First-principles data

r2SCAN meta-GGA predicts that Eu3Rh4Al12 (P63/mmc) has an Im ε_inter at ħω = 0.5 eV of 50, an Im ε_inter at ħω = 0.75 eV of 38, an Im ε_inter at ħω = 1 eV of 31, an Im ε_inter at ħω = 1.25 eV of 22, an Im ε_inter at ħω = 1.5 eV of 21 and an Im ε_inter at ħω = 2 eV of 16.